Simulation summary

At the transition-state theory on r2SCAN+rVV10 level, the reaction NH3 → NH2* + H* (dissociative adsorption) on monolayer hexagonal BN (1.35 nm² cell) (remark: this method missed its lab check on barriers) shows a decadic logarithm of the rate of passage over the barrier (s⁻¹ per empty site) starting from gas at 1 Torr and 100 °C of -20.2, a decadic logarithm of the rate of passage over the barrier (s⁻¹ per empty site) starting from gas at 1 Torr and 200 °C of -15.5, a decadic logarithm of the rate of passage over the barrier (s⁻¹ per empty site) starting from gas at 1 Torr and 300 °C of -12.5, a decadic logarithm of the rate of passage over the barrier (s⁻¹ per empty site) starting from gas at 1 Torr and 400 °C of -10.3, a common logarithm of the rate coefficient in s⁻¹ for reaction from the adsorbed state at T = 100 °C of -14.4 and a common logarithm of the rate coefficient in s⁻¹ for reaction from the adsorbed state at T = 200 °C of -9.6. According to PBEsol on HSE06 geometries, a pair made of a sodium dopant on a magnesium site and a boron dopant on a magnesium site in MgO (charge +1, spin 1/2, about C1 symmetry, nucleus: Mg with 6 O at 2.02 to 2.12 Å, 2.11 Å from the atom with the most spin) (remark: the isotropic part lacks core polarization) has an isotropic hyperfine constant a(²⁵Mg) of 3.00 MHz and a ²⁵Mg axial hyperfine parameter b (A∥ = a + 2b) of -0.53 MHz. At the DFT-HSE06 level, interstitial zinc in Ge$_{4}$Se$_{3}$S (space group P$\bar{1}$, triclinic) (an ordered alloy) (remark: a lower state may be missing; this method missed its lab check) shows a transition level (2+/0) above E$_{v}$ of 0.77 eV and a transition level (2+/0) below E$_{c}$ of 0.69 eV. At the DFT-HSE06 level, Al on Ge's site next to F on O's site in α-quartz GeO2 (space group P3121) (charge -1, spin 1/2, about C1 symmetry, nucleus: O with 1 Ge at 1.71 Å and 1 Al at 1.74 Å, 3.23 Å from the atom with the most spin) (remark: this charge is never the stable one) shows a net p-electron spin within the atom's projector augmented-wave sphere of 0.004 electrons. At the PBEsol ΔSCF on r2SCAN+rVV10 geometries level, a C atom (in C9H24HfN3; bonded to 3 H and C; one of 3 alike) of the adsorbed product of the step O-H* + Hf(NEtMe)4 → O-Hf(NEtMe)3* + HNEtMe on OH-terminated α-Al$_{2}$O$_{3}$(0001) with terminal and bridging OH densities of 5.1 and 5.1 nm⁻², respectively (coverage 0.73 per nm²) (remark: not checked against measurements; the product may have lower forms) shows a C 1s BE shift referenced to C attached to 3 H and one C in TEMAHf vapor of -0.46 eV. At the DFT-HSE06 level, S on O's site next to Sc on Hf's site in monoclinic HfO2 (space group P21/c) (charge 0, spin 1/2, on the O site with 3 Hf at a mean 2.08 Å, about C1 symmetry, nucleus: Sc with 6 O at 2.06 to 2.39 Å and 1 S at 2.41 Å, part of the defect, 2.41 Å from the atom with the most spin) (remark: not checked against measurements; this charge is never the stable one) shows an eQV_zz/h at the ⁴⁵Sc nucleus of 19.7 MHz and an EFG asymmetry parameter η of 0.28. According to RPBE-D3(0) on r2SCAN+rVV10 geometries, H/1H-WS$_{2}$ (one H atom, pristine free-standing monolayer) (at the transition state for passing through) (remark: bonds of the sheet break open) has a total spin magnetic moment of 1 Bohr magnetons. According to HSE06 on r2SCAN geometries, an O atom (bonded to 4 Zn; 3.00 Å from the defect) at an O vacancy with one H 3.0 Å away (charge -1; as H on metal; the missing O was bonded to 1 In and 2 Zn; the metals nearest to the vacant site are In at 1.5 Å, Zn at 1.7 Å, Zn at 2.6 Å, Ga at 3.1 Å and Zn at 3.1 Å) in a-In–Ga–Zn–O with cation ratio In:Ga:Zn = 1:1:4 (remark: such values missed their lab check; a learned potential made the glass; metals trap two of the electrons, and in HSE06 such forms are almost never as stable as charge +1) has an oxygen-17 quadrupolar coupling C_Q of -1.97 MHz. According to harmonic transition-state theory on optB88-vdW//rev-vdW-DF2, dissociation of adsorbed Al(C$_{2}$H$_{5}$)(CH$_{3}$O) into adsorbed Al(C$_{2}$H$_{5}$) and CH$_{3}$O on the Al-terminated (110) surface of D0₂₃ ZrAl$_{3}$ (remark: the same calculation in rev-vdW-DF2 missed its lab check on barriers) has a 200 °C forward rate constant, log10(k/s⁻¹) of 5.4, a 300 °C forward rate constant, log10(k/s⁻¹) of 6.6, a 400 °C forward rate constant, log10(k/s⁻¹) of 7.4 and a log10 of the reverse rate constant in s⁻¹ at 300 °C, per site at unit coverages of 8.3. At the r2SCAN ΔSCF on HSE06 geometries level, an O atom (bonded to 4 Hf at 2.06 to 2.26 Å; 2.6 Å from the defect's centre; 2.4 Å into the monoclinic HfO2 from the interface) at an O vacancy (charge -2; 3.5 Å into the monoclinic HfO2 from the interface) in a stack of monoclinic HfO$_{2}$(001)/amorphous SiO$_{2}$ stack (remark: atoms' shifts narrowly missed their lab check; one small model of the interface) shows an O 1s binding energy shift with respect to the average peak position within the monoclinic HfO$_{2}$ without the defect of 0.15 eV. At the RPBE//rev-vdW-DF2 level, the reaction Mo((CH$_{3}$)$_{3}$CN)2(N(CH$_{3}$)$_{2}$)2* → Mo((CH$_{3}$)$_{3}$CN)(N(CH$_{3}$)$_{2}$)2* + (CH$_{3}$)$_{3}$CN* on Mo(110) precovered with 14.3 Al per nm² (1.75 nm² cell) (remark: the saddle has no imaginary mode on a rigid slab; the reactant is unbound in this method, so this means little) shows an E$_{TS}$ − E$_{IS}$, with the adsorbed reactant as initial state of 0.71 eV. At the HSE06 on r2SCAN geometries level, a Ga atom (bonded to 4 O; 3.49 Å from the defect) at interstitial H (charge +1; as a hydroxyl; nearest metals Ga at 2.4 Å, Zn at 2.4 Å, Zn at 2.5 Å, Zn at 2.9 Å and Zn at 3.0 Å) in amorphous gallium zinc oxide with an atomic Ga:Zn ratio of 1:2 (remark: such values missed their lab check; a learned potential made the glass; includes a lasting rearrangement of the glass) shows a ⁷¹Ga QCC (C_Q) of -23.7 MHz. According to ωB97X-D3(BJ), the transition state of the gas-phase abstraction Ti(N(CH3)2)2Cl2 + H → Ti(CH3NCH2)(N(CH3)2)Cl2 + H2 (doublet path) has an unsigned imaginary frequency ν$_{i}$ of 1398 cm^-1, a net charge of the first reactant fragment from Hirshfeld population analysis of 0.04 e and a net unpaired spin population on the atoms from the first reactant of 0.49. According to HISS, a near-interface fluorine interstitial in SiO$_{2}$/Si(001) model 2 (1.3 Å into the Si from interface 1, bonded to 2 Si at charge +1, bonded to 1 Si at charge -1, Fermi level at the VBM of Si, against F2 molecules) (remark: one site in one model; includes a wider rearrangement of the stack; the defect moves or rebonds away from this site; not checked against measurements) has an E$_{form}$(q = 0) of -3.53 eV. At the optB86b-vdW level, a bilayer of BiTeBr (Te-Bi-Br from the bottom) on BiTeBr (Br-Bi-Te from the bottom) in AcB CbA stacking (sites lettered from the bottom, anions in capitals) (remark: not checked against measurements) shows an interlayer shear mode (SM) frequency for rigid layers of 11.3 cm^-1 and an interlayer breathing mode of rigid layers of 23.4 cm^-1. At the rev-vdW-DF2 level, Ni(acac)2 adsorbed on Ni/Si-terminated NiSi(111) precovered with 2.6 N(CH3)2 per nm² (1.54 nm² cell, acac: acetylacetonate) (remark: the layer rearranges into a higher form than its reference, and a lower one may exist; an adsorbed state may be short-lived) shows a d$_{min}$(O–Si), adsorbate O to surface Si of 1.75 Å, a d$_{min}$(C–Si), adsorbate C to surface Si of 2.08 Å, a longest carbon-carbon bond length in the adsorbate of 1.52 Å, a longest Ni-O bond length in the adsorbate of 2.02 Å and a longest C-O bond length in the adsorbate of 1.47 Å. At the rev-vdW-DF2 level, an ordered monolayer of the thiol C12H10S (R-SH → RS* + H*, R = biphenyl-4-yl, H* on a surface anion) on clean rutile TiO$_{2}$(110) (5.23 molecules per nm², 2 per cell) (remark: this kind of calculation missed its lab check; sensitive to the slab's thickness; such tilts were far too large; not every molecule is bonded to the surface; protons moved, so the layer isn't quite the equation's product) shows an avg. tail tilt vs. surface normal of 13 degrees. According to rev-vdW-DF2, surface-bound CHCHCH on aluminum-terminated NiAl(100) has a d$_{min}$(C–Al), adsorbate C to surface Al of 2.06 Å, a d_C–H of the adsorbed species of 1.10 Å and a carbon–carbon bond length in the adsorbate of 1.42 Å. At the DFT (LDA) level, a BaTiO$_{3}$–BaSnO$_{3}$ perovskite superlattice with (110) orientation (2 and 2 cation planes in turn, stress-free, space group Pma2, pseudocubic axes a ≤ b, single domain at 0 K and fixed strain) (remark: the same calculation in r2SCAN+rVV10 missed its lab check; the cell is polar, so this may be a frozen ferroelectric's response) shows an avg. static dielectric constant κ of 36.5, a cross-plane static dielectric constant κ of 32.8, a static relative permittivity along the a axis of 42.9, a static relative permittivity along the b axis of 42.9 and a c-axis static dielectric constant of 23.5. At the rev-vdW-DF2 on r2SCAN+rVV10 geometries level, the reaction Si-O + CH3OH → Si-OCH3 + H-O of one molecule with one Si-O bond in La$_{2}$Si$_{2}$O$_{7}$ glass (at one 1.63 Å bond picked for a low transition state and for a low product, with the attacked Si bonded to 4 O, and the leaving O to 1 Si and 2 La at angles of 100° and 130° to the bond) (remark: the same calculation in r2SCAN+rVV10 missed its lab check on reaction energies; a learned potential made the glass; other bonds change too; the search is unsure in glasses with a metal; includes a lasting rearrangement of the glass) shows an overall reaction energy from the free gas molecule and guest-free glass to the product (negative if downhill) of -0.62 eV. At the RPBE level, a tin-vacancy complex in Nb (in the lowest form on its migration path) (remark: a rival form or path lies close; the same calculation in PBEsol missed its lab check) shows an algebraically smallest eigenvalue of P$_{ij}$, the elastic dipole tensor (positive if the crystal expands) of -6.7 eV, an intermediate eigenvalue of the elastic dipole tensor (positive for lattice expansion) of -3.7 eV and a largest eigenvalue of the defect force-dipole tensor (positive when the defect expands the lattice) of -3.7 eV. According to HSE06 on r2SCAN+rVV10 geometries, (Sr, Ta) co-doped monoclinic HfO$_{2}$ (P21/c) with 6.25% Sr and 12.5% Ta on the cation sites (stress-free, one quasi-random Hf26Ta4Sr2O64 cell) (remark: not checked against measurements) has a calculated band-gap energy (counting any defect levels) of 5.16 eV. At the RPBE on r2SCAN geometries level, a sodium dopant on a zirconium site in ZrB$_{2}$ (space group P6/mmm, hexagonal) (rich limits set by the pure elements or spontaneous vacancies, ignoring other compounds) (remark: not checked against measurements; may not be converged with the cell's size) shows a defect formation energy of dissolved Na, Zr-rich chemical potentials, bulk Na reference of 4.32 eV and a defect formation energy of dissolved Na, B-rich chemical potentials, bulk Na reference of 1.34 eV. According to r2SCAN+rVV10, the (11$\bar{2}$0) 180° domain boundary of R3c LiNbO$_{3}$ (the Y wall, at -2% biaxial strain across the polar axis) (remark: not checked against measurements) has a calculated band-gap energy (of a single domain, on the supercell's k-mesh) of 4.01 eV, a calculated band-gap energy (with the walls, on the supercell's k-mesh) of 3.55 eV, a VBM position relative to the single-domain VBM of 0.08 eV and a CBM relative to the single-domain CBM of -0.38 eV.